YAl3O6 (R3), -2.4% [0001] uniaxial strain by HSE06@PBE => calculated Eg 6.89 eV
Pt2CuAl5 (Pm), constrained to the Ni2CuAl5 lattice by PBE => calculated Eg 0.00 eV